Calculated properties

| Formula | Symmetry | Case | Functional | Result |
|---|---|---|---|---|
| ordered W0.5Mo0.5Si0.5Ge1.5 | Cm, #8 | - | r²SCAN | minimum optical phonon frequency ω_min at the Γ point (imaginary modes negative) 124.8 cm-1 |
| BiGaSb2S6 | R3m | on the lattice of BiInSb2S6 | r2SCAN+D3(BJ) | calculated band gap 0.78 eV |
| Mo2Ru2CN | Pm | - | WC | density of states within about 0.2 eV of the Fermi energy 0.566 states/eV per atom |
| AgSb3O6 | P2/m, #10 | - | HSE06 | electron effective mass m* 0.62 m₀ |